According to r²SCAN, Ru6ZnSi5 (Immm, orthorhombic) (remark: metallic, and in good metals electrons carry most of the heat) has a bulk over shear modulus of 2.31, a longitudinal sound speed of 6.87 km/s, a transverse sound speed of 3.60 km/s, a mean sound speed of 4.03 km/s, a Debye temperature of 517 K and a minimum lattice thermal conductivity of 1.5 W/(m K).

According to r²SCAN, Y3Ni2Cu4 (C2/m, monoclinic) has an interband ε2 (0.5 eV) of 56, an interband ε2 (0.75 eV) of 56, an interband ε2 (1 eV) of 39, an interband ε2 (1.25 eV) of 23, an interband ε2 (1.5 eV) of 22 and an interband ε2 (2 eV) of 16.

According to r²SCAN, NbCuGa (Amm2, orthorhombic) has an interband ε2 (3 eV) of 15 and an interband ε2 (5 eV) of 12.

At the r²SCAN level, Zr3CTe (Cmcm, orthorhombic) shows a field gradient Vzz (C) of -0.51 ×10²¹ V/m², a field gradient's asymmetry (C) of 0.19, a field gradient Vzz (Te) of -11.6 ×10²¹ V/m² and a field gradient's asymmetry (Te) of 0.13.

According to r²SCAN, Ba2Rh2Cu (Immm, orthorhombic) has a plasma frequency of 3.17 eV, a rms Fermi velocity of 3.66 ×10⁵ m/s, a resistivity times mean free path of 20.1 ×10⁻¹⁶ Ω m², a lowest plasma frequency of 1.85 eV, a highest plasma frequency of 3.75 eV and a resistivity times mean free path along best axis of 13.5 ×10⁻¹⁶ Ω m².

According to r²SCAN, Ba2Pd4CuGa3 (P-4m2, tetragonal) has a reflectance (450 nm) of 44 %, a reflectance (550 nm) of 56 %, a reflectance (633 nm) of 60 % and a reflectance (650 nm) of 60 %.

According to r2SCAN+rVV10, Ba2SrAg3Bi4 (P-4m2, tetragonal) has an elastic constant (C11) of 66.9 GPa, an elastic constant (C12) of 35.3 GPa, an elastic constant (C13) of 31.1 GPa, an elastic constant (C33) of 69.5 GPa, an elastic constant (C44) of 16.7 GPa and an elastic constant (C66) of 18.0 GPa.

According to r²SCAN, AgH3C5O3S (P-1) has a nearest neighbours (H–C) of 1.08 Å, a nearest neighbours (C–C) of 1.37 Å, a nearest neighbours (O–S) of 1.46 Å and a nearest neighbours (Ag–O) of 2.32 Å.

According to r²SCAN, SrPd3Ga9 (C2/m, monoclinic) has a permittivity at 633 nm (ε1) of -13 and a permittivity at 633 nm (ε2) of 29.

At the r²SCAN level, AgMgSe2 (P4/mmm, tetragonal) shows a colour CIELAB (L*) of 67, a colour CIELAB (a*) of -3, a colour CIELAB (b*) of 61 and a colour CIELAB (C*) of 62.

According to r²SCAN, La2Au4GaGe3 (P-4m2, tetragonal) has an electrons per atom (filled shells, La 5d) of 2.1, a band centre from the Fermi level (filled shells, La 5d) of -2.69 eV, an electrons per atom (filled shells, La 4f) of 0.2, a band centre from the Fermi level (filled shells, La 4f) of -1.91 eV, an electrons per atom (filled shells, Au 5d) of 9.5 and a band centre from the Fermi level (filled shells, Au 5d) of -5.36 eV.

According to r²SCAN, FrOH·H2O (Amm2) has a mean Bader charge (Fr) of 0.90 e, a mean Bader charge (O) of -1.36 e and a mean Bader charge (H) of 0.61 e.